First-principles data

r2SCAN meta-GGA gives an O atom (bonded to 2 In and 1 Zn; 3.27 Å from the defect) at an O vacancy holding two H (charge 0; as two H on metals; the missing O was bonded to 2 In and 1 Ga; nearest metals In at 2.0 Å, Ga at 2.0 Å, In at 2.9 Å, Ga at 3.6 Å and Ga at 3.9 Å) in amorphous InGaZnO4 (remark: not checked against measurements; a learned potential made the glass; includes a lasting rearrangement of the glass; with the core hole its sign may differ) an initial-state O 1s binding-energy shift (relative to its element's mean in the defect-free film) of -0.37 eV and an initial-state O 1s binding-energy shift (relative to the same atom without the defect) of 0.25 eV.